Ag3FeF8(010) surface in P1, F-terminated, with AgF beneath, from the bulk band edges / DFT-r2SCAN / EA 6.99 eV
SrZr(BO3)2(01-12) surface in R-3, O-terminated, with B, O, O and SrZr beneath, from the bulk band edges / DFT-r2SCAN / EA 2.39 eV
BiHP4O12(010) surface in P-1, terminated by H (out of HO), with O, O, P, O (out of HO) and PO beneath, from the bulk band edges / DFT-r2SCAN / EA 2.61 eV
La3SbSe6(111) surface in Cmc21, Sb-terminated, with 2 Se beneath, from the bulk band edges / DFT-HSE06 / EA 3.65 eV